compound, space group, system, method, remark, density of states within about 0.4 eV of the Fermi energy [states/eV per atom]
K2Sr8Si3S5, #42, at 1.5 GPa, r²SCAN, "doubtful: the average over energy may be far from the value at the Fermi level itself, and can even change the other way", 0.463